Calculated properties

HSE06 on r2SCAN geometries predicts that a Ga atom (bonded to 5 O at 1.82 to 2.12 Å) in amorphous phase of InGaZnO$_4$ (270 K/ps quench) (defect-free, quenched sample 8) (remark: such values missed their lab check; a learned potential made the glass) has a ⁷¹Ga NMR quadrupolar coupling parameter C_Q of 21.0 MHz.